Formula, Theory, Remark, "log₁₀ kub (s⁻¹), upper bound at T = 300 °C and p(N₂) = 100 Pa"
gas-phase reaction AlH2(CH3) → AlH2 + CH3, a collision-limit estimate on CCSD(T)//PBE0-D3(BJ) with Lindemann falloff, not checked against measurements, -14.5